LuBiO$_{3}$ in No. 33
functional: DFT-r2SCAN
ε$_{elec}$ from r2SCAN: 5.13

defect chalcopyrite HgGa$_{2}$Te$_{4}$ in No. 82
functional: DFT-r2SCAN
ε$_{elec}$ from r2SCAN: 9.92